Simulation summary

formula, space group, case, functional, calculated minimum direct band gap [eV]
orthorhombic PbCs₂BrI₃, Immm, -, MS0, 1.999
monoclinic AgP₃O₈(110) slab, C2/m, film 12.3 angstroms in thickness, HISS, 5.303
tetragonal SiSn(001) slab, P4₃22, "H-passivated thin film, t = 4.5 Å", vdW-DF-cx, 2.515
RbKS, Pnma, -, MGGAC, 3.436
orthorhombic SnZrS₂Se₂, Pmn2₁, "two-dimensional (2D) nanosheet, 3-layer", HISS, 1.707
trigonal Sn₂ZrS₆, P-31m, "two-dimensional (2D) nanosheet, 3-layer", HISS+SOC, 2.221
monoclinic HgCu₂SiSSe₃(010) slab, Cm, film 8.0 angstroms in thickness, MS-PBEl, 1.211
Ba4N2HBr, R-3m, "(11-20) surface, 10.0 Å film", HSE06 hybrid DFT, 1.620
monoclinic GaScO₃(001) slab, C2/c, film 7.9 angstroms in thickness, HSE06 hybrid DFT, 4.773
caesium borohydride (CsBH₄), -, "(001) slab, about 14 Å thick, orientation given in the ordered crystal's axes, with fluorine in place of the outermost hydrogen", r2SCAN meta-GGA, 5.442
rhombohedral AlInSb₂(11-20) slab, R3m, film 6.7 angstroms in thickness, PBEsol+D3, 0.394
InGa2BAs4, R3m, "(11-20) surface, 3.9 Å film", HSE06 hybrid DFT, 2.324